We ran DFT (r2SCAN) on a Pd_Ni center (site 2 of 3) in Ni5Pt3Mn2 (space group P4/mmm, No. 123) (20% Pd) and found that its electronic DOS in a window of about ±0.4 eV centered on the Fermi energy is 0.760 states/eV per atom, its spin polarization near the Fermi level is -43.75 %, its total spin moment per cell is 12.35 Bohr magnetons and its largest local spin magnetic moment μ_spin is 3.925 Bohr magnetons.
When CuScOS (space group R-3m, No. 166) is calculated with hybrid DFT (HSE06), the calculated direct band gap is 2.652 eV and the mh* (harmonic average over directions) is 0.739 m_e.